{"formula": "an extra Mo atom in amorphous Si4O5N2", "case": "charge 0, mean over cells' lowest sites", "xc": "r2SCAN meta-GGA", "remark": "this method missed its lab check; a learned potential made the glass", "distance from Mo to its nearest atom [Å]": 2.09}